DFT results

Q: What does GGA-PBEsol give for Ba2HfZrAu4Ga4 [Imm2]?
A: The formation energy is -0.65 eV atom⁻¹.